Calculated properties

| crystal | symmetry | functional | elastic Debye temperature [K] |
|---|---|---|---|
| InGa$_{4}$As$_{3}$Sb$_{2}$ | Imm2, #44 | PET-OMat-S (machine-learned potential) | 258.3 |
| MgZnSi2As4 | I-4 | PET-OMat-S+D3(BJ) (machine-learned potential) | 341.7 |
| Cu$_{2}$InAlO$_{4}$ | C2/m, #12 | PBE | 441.6 |
| NaLiTaNbO$_{6}$ | R3, #146 | SevenNet-0 (machine-learned potential) | 434.4 |